{"formula": "near-interface As vacancy at Al2O3 on cation-terminated In0.5Ga0.5As(001)", "case": "site 2.0 Å inside In0.5Ga0.5As from interface 1, where the upper (001) face of In0.5Ga0.5As, terminated by cations, meets Al2O3, with 2 Ga and 2 In nearest neighbours", "xc": "DFT-HSE06", "remark": "one site in one model; this method missed its lab check", "isotropic HFCC (115In) of the atom with the largest spin population, charge state +2 [MHz]": 2938.9}
{"formula": "bare TiN(100)", "case": "C atom (in C4H10N; bonded to N and 3 C) of the adsorbed product of the step SiH2(NHtBu)2 → SiH2(NHtBu)* + NHtBu*, coverage 0.86 per nm²", "xc": "r²SCAN ΔSCF on r²SCAN+rVV10 geometries", "remark": "its lab check passed, but had no case like this; the program warned about the relaxation's electronic state; the product may have lower forms; the hole is probably overscreened in this small cell", "BE(C 1s) relative to the Fermi edge with single-line experimental calibration [eV]": 286.99}
{"formula": "Si on Ga's site with added H near the interface of Al2O3 on GaN(0001)", "case": "d = 0.9 Å into GaN, interface 1: Ga-polar GaN(0001)/Al2O3", "xc": "HISS", "remark": "one site in one model; shallow levels aren't counted; the passivant doesn't stay bonded at the defect", "stable defect charge at EF − EV = 0, with EV that of GaN [e]": 2, "stable charge state at the CBM of GaN [e]": 0.00}
{"formula": "zinc blende ZnS", "case": "P_S, total magnetic moment 0 μB for q = +1 and 1 μB for q = 0", "xc": "DD-r²SCAN + one-dimensional multiphonon theory with HSE06 coupling", "remark": "a lower electronic state was found; one vibration describes it poorly; such values missed their lab check badly, and real capture can be far faster", "direct NMP hole capture cross section, 300 K, charge state 0 [cm²]": 1.2e-14}
{"formula": "gaseous Ge(OH)(iPr-amd)", "case": "name: (N,N'-diisopropylacetamidinato)(hydroxo)germanium", "xc": "binary-encounter-Bethe (BEB) theory on G0W0 levels//ωB97X-D3(BJ)", "remark": "not checked against measurements", "peak position of the electron-impact ionization cross section [eV]": 74}
{"formula": "CCHCHCCCHCHC/Pt(111)", "xc": "rev-vdW-DF2", "nearest-neighbour C_ads–Pt_surf distance [Å]": 1.97, "longest carbon-carbon bond length in the adsorbate [Å]": 1.44}
{"formula": "amorphous In-Ga-Zn-O (In:Ga:Zn = 1:2:1)", "case": "O atom (bonded to 1 In, 2 Ga and 1 Zn at 1.90 to 2.19 Å), quenched sample no. 8, free of defects", "xc": "DFT-r2SCAN", "remark": "such values missed their lab check; a learned potential made the glass", "electric quadrupole coupling constant C_Q of the O-17 nucleus [MHz]": -1.18, "quadrupole asymmetry parameter η": 0.33}
{"formula": "hydroxyl-terminated hexagonal La2O3(0001) with a surface OH density of 10.0 nm⁻²", "case": "surface O atom (bonded to H and 2 La, and to Ta of the adsorbate; donating an H bond to O; 0.1 Å above the adsorbate-free surface's top heavy atom) beside the adsorbed product of the step O-H* + Ta(NMe2)5 → O-Ta(NMe2)4* + HNMe2, adsorption density 0.83 nm⁻²", "xc": "r²SCAN ΔSCF on r²SCAN+rVV10 geometries", "remark": "its lab check passed, but had no case like this; one of several forms of this termination; the surface is metastable, as it has a lower form; the substrate's O line converged slowly; the product may have lower forms", "O 1s XPS shift due to initial-state effects, measured from the substrate's own peak [eV]": 1.47}
{"formula": "Au(111) (clean surface)", "case": "ordered monolayer of the sulfonic acid C8H18O3S (R-SO3H → RSO3* + ½ H2, R = octyl), surface density 4.58 molecules per nm², 1 in each cell", "xc": "rev-vdW-DF2", "remark": "this kind of calculation missed its lab check; such changes were mostly too negative; without the herringbone reconstruction", "work-function modification Δϕ due to the coating [eV]": -1.51}
{"formula": "amorphous SiO2 on amorphous InGaZnO4 (model 2)", "case": "In atom (bonded to 5 O at 2.05 to 2.21 Å; 5.7 Å from the defect's centre; 3.4 Å into the amorphous InGaZnO4 from the interface) at an O vacancy with added H (charge +3; 0.6 Å into the amorphous InGaZnO4 from the interface) in a stack", "xc": "PBEsol ΔSCF on HSE06 geometries", "remark": "atoms' shifts narrowly missed their lab check; one small model of the interface; includes a wider rearrangement of the stack; atoms move off their sites; the passivant doesn't stay bonded at the defect", "In 3d CLS vs. mean BE inside defect-free a-InGaZnO4 [eV]": 0.68, "In 3d binding energy shift due to initial-state effects, relative to the line averaged over the interior of the amorphous InGaZnO4 before the defect is introduced [eV]": 0.71, "screening contribution to the In 3d binding-energy shift with respect to the average inside the a-InGaZnO4 without the defect [eV]": -0.03}
{"formula": "AlH(acac)* decomposition to AlH* and acac* over Al/Ru-terminated RuAl(110)", "case": "acac: acetylacetonate", "xc": "r²SCAN+rVV10//rev-vdW-DF2", "remark": "this method puts whole depositions too far uphill; the slab's lower magnetic state isn't used", "reaction energy with each species adsorbed separately [eV]": 0.92}
{"formula": "clean monoclinic HfO2(001) slab", "case": "surface O atom (bonded to 2 Hf, and to C of the adsorbate; 0.2 Å above the adsorbate-free surface's top heavy atom; one of 2 alike) beside intact adsorbed CoCp(CO)2, adsorption density 0.95 nm⁻²", "xc": "r²SCAN on r²SCAN+rVV10 geometries", "remark": "the surface is metastable, as it has a lower form; a bond of the surface opens; less sure, as electrons probably drifted into a level that the hole pulls down", "final-state partial charge on O from Bader analysis, including the charge of the core hole [e]": -0.76}
{"formula": "SF6 on a fluorinated bixbyite Y2O3(111) slab with 3.1 F in bridging sites per nm²", "case": "coverage 0.52 × 10¹⁴ cm⁻², molecular state", "xc": "r²SCAN+rVV10", "shortest interfacial F-Y bond, adsorbate F to substrate Y [Å]": 2.76, "largest change in sulfur-fluorine bond length on adsorption [Å]": 0.018}
{"formula": "amorphous In-Ga-Zn oxide (In:Ga:Zn = 5:1:6)", "case": "O atom (bonded to 2 In and 1 Ga; 3.46 Å from the defect) at an O vacancy holding two H (charge 0; as one H on metal and a hydroxyl; the missing O was bonded to 2 In and 1 Ga; nearest metals Ga at 1.9 Å, In at 2.3 Å, In at 2.5 Å, Zn at 3.2 Å and Zn at 3.8 Å)", "xc": "DFT-r2SCAN", "remark": "such values missed their lab check; a learned potential made the glass; it may ionize in a larger cell", "electric quadrupole coupling constant C_Q of the O-17 nucleus [MHz]": 5.74, "quadrupole asymmetry parameter η": 0.07}
{"formula": "cubic W (wolfram)", "sg": "No. 229", "case": "Ar_i, most stable position, Ar coordination: 4 W", "xc": "DFT-r2SCAN", "energy quantum of the softest of the three localised argon vibrations with the host held fixed [meV]": 42, "ħω_2 of Ar in the frozen host (ω1 ≤ ω2 ≤ ω3) [meV]": 57, "energy of the highest of the three local vibrational modes of Ar in a frozen host lattice [meV]": 57}
{"formula": "Al site occupied by Nb in a stack of amorphous Al2O3 between two TiN(001) contacts with an extra 5.2 O per nm²", "case": "N = 8.6×10¹³ cm⁻², 2.2 Å from the electrode's outermost plane at interface 1, site with 1 N and 5 O bonds", "xc": "DFT-r2SCAN", "remark": "one site in one model", "Bader electrons gained by the electrode from the defect": 0.66, "Nb–O bond length, the shortest bond of the Nb atom [Å]": 1.910, "QTAIM atomic charge of Nb [e]": 2.78}
{"formula": "α-quartz SiO2(10-10) with 7.6 vicinal silanols per nm²", "case": "recoil ejection of O from the surface, O knocked outward at 0° to the surface normal, starting 1.12 Å below the highest atom, 2 O-Si bonds to the substrate, 1.31 nm² supercell at 0 K", "xc": "PBEsol on r²SCAN geometries", "remark": "not checked against measurements", "rigid dissociation energy for loss of neutral O (no atoms relaxed) [eV]": 9.64}
{"formula": "AlN(0001), with three F for every four top Al atoms", "case": "Cl atom (bonded to Si, and to Al of the surface; one of 2 alike) of intact adsorbed SiH2Cl2, coverage 1.00 per nm²", "xc": "r²SCAN+rVV10", "remark": "the slab has an unscreened polarization field; at best metastable, as a reacted form is lower; a bond of the surface opens", "bonded Cl–Si distance [Å]": 2.09, "interatomic distance of the Cl-Al bond (adsorbate to substrate) [Å]": 2.36, "Δz above the uppermost heavy atom of the adsorbate-free surface [Å]": 0.5}
{"formula": "entrance-channel complex of the gas-phase Pt(CH3)2(CO) + HBr → PtH(CH3)2Br(CO) oxidative addition", "case": "multiplicity = 1", "xc": "PBE0-D3(BJ)//ωB97X-D3(BJ)", "remark": "not checked against measurements", "ΔH_298 with respect to the isolated reactants [kJ mol⁻¹]": -48.5}
{"formula": "zircon-type hafnium(IV) silicate", "case": "H_i–Ti_Hf pair, charge 0, spin 1/2, about C1 symmetry, nucleus: Si with 4 O at 1.60 to 1.69 Å, 3.86 Å from the atom with the most spin", "xc": "PBEsol on HSE06 geometries", "remark": "the isotropic part lacks core polarization", "isotropic hyperfine constant a(²⁹Si) [MHz]": -2.75, "anisotropic part b of the silicon-29 hyperfine interaction (where A∥ = a + 2b) [MHz]": -0.37}
{"formula": "a-InGaZnO4 (6.9 OH/nm²)", "case": "reaction OH* + HCOOH → O2CH* + H2O (surface group's replacement), computational cell spanning 1.16 nm^2", "xc": "HSE06-D3(BJ)//r²SCAN+rVV10", "remark": "not checked against measurements; a more strongly bound state lies off this path; one patch of a glass that a learned potential made; the gas binds more strongly elsewhere, from where a barrier would be higher", "reactant Ead (negative for exothermic adsorption) [eV]": -0.97}
{"formula": "bixbyite In2O3", "sg": "Ia-3", "case": "Au on In's site, on the In site with 6 O neighbours at a mean 2.18 Å, net spin 0 μB at charge +2 and 1 μB at charge +1", "xc": "HISS", "remark": "one charge is never the lowest (negative U); the host also self-traps holes; such values missed their lab check", "vertical emission energy for radiative hole capture at charge state +1 [eV]": 0.33, "vertical photoionisation energy for hole release from charge state +2 [eV]": 3.28}
{"formula": "Nb2O5 in the amorphous state", "case": "reaction Nb-O + HCl → Nb-Cl + H-O of one molecule with one Nb-O bond, representative scissile bond of 1.9 Å, attacked Nb center 6-fold coordinated by O, departing O 3-fold by Nb, angled 106° and 131° from that bond", "xc": "PBE0-D3(BJ) on r²SCAN+rVV10 geometries", "remark": "the same calculation in r2SCAN+rVV10 missed its lab check on reaction energies; a learned potential made the glass; other bonds change too; the search is unsure in glasses with a metal; the molecule falls apart with no barrier; the attacked bond doesn't fully break; includes a lasting rearrangement of the glass", "energy of the product minus that of the free molecule plus the empty glass [eV]": 0.41}
{"formula": "SiO2/Si(001) interface with a nearby oxygen vacancy", "case": "d = 3.1 Å from interface 2 into a-SiO2, local coordination 2 × Si", "xc": "DFT-r2SCAN", "remark": "one site in one model; the carrier is trapped on other atoms nearby; its rebonding leaves an atom further out short of a bond; the defect moves or rebonds away from this site; not converged with the cell's size; the same calculation in HSE06 missed its lab check", "spacing of the (q/q−1) and (q+1/q) charge transition levels, U_eff = ε(q/q−1) − ε(q+1/q), at q = +1 [eV]": -0.86}